Calculated properties

Crystal, System, Theory, Remark, Result
interstitial hydrogen in amorphous indium niobium oxide (In:Nb = 5:1), mean over sites, HSE06 (relaxed in HSE06), a learned potential made the glass; not checked against measurements, "lowest single-hop barrier (charge +1, the proton moves to another O) 0.66 eV"
a 3-atom Ir cluster on bare monoclinic WO3(001), lowest heaped or upright form, r2SCAN+rVV10, -, shortest Ir-Ir distance within the cluster 2.30 Å; shortest distance to a surface O atom 1.98 Å; net Bader charge on the cluster 1.35 e; net Hirshfeld spin moment on the cluster 1.0 μB; adhesion energy against the free cluster frozen in this shape (positive if bound) 5.09 eV
"bare cubic TaN(100), distorted", "surface Ta atom (bonded to 3 N, and to O of the adsorbate; 0.1 Å above the adsorbate-free surface's top heavy atom) beside adsorbed atomic O, coverage 0.65 per nm²", RPBE ΔSCF on r2SCAN+rVV10 geometries, "its lab check passed, but had no case like this; the thin slab distorts; the surface is metastable, as it has a lower form; a lower magnetic state wasn't used; the slab is probably too thin, so it may be 0.4 eV off; its calibration, in a metal, may not carry over; a bond of the surface opens", "core-level Ta 4f7/2 binding energy (from the Fermi level, calibrated to one measured line) 24.05 eV"
"heavily bromine-doped ZnSe (F-43m, 1.4×10²¹ dopant atoms/cm³ on 6.25% of the selenium sites)", "periodic array of neutral dopants, at the undoped r2SCAN lattice, no spin-orbit coupling", LAK on r2SCAN geometries, the same calculation in HSE06 missed its lab check; the sampled k-points may miss some valleys, rise of the absorption edge (undoped host with as many electrons in jellium) 1.370 eV; optical effective mass (undoped host with as many electrons in jellium) 0.412 m_e; unscreened plasma energy (undoped host with as many electrons in jellium) 2.14 eV